First-principles data

We ran HISS on the lithium-germanium pair (Li_{Ga}–Ge_{Ga}) in gallium mononitride (total magnetic moment 2 μB for q = +1 and 1 μB for q = 0) and found that its mass-weighted lattice relaxation ΔQ between the +1 and 0 charge states is 1.96 amu^½ Å and its largest atom displacement on changing charge state, +1/0 is 0.27 angstrom.